Computed values

amorphous In-Zn-O with In:Zn = 1:5, Zn atom (bonded to 4 O at 1.88 to 2.08 Å), non-defective cell, melt-quench realization 3 by r2SCAN (remark: such values missed their lab check; a learned potential made the glass) => quadrupole coupling C_Q of ⁶⁷Zn 48.7 MHz, field-gradient asymmetry η 0.47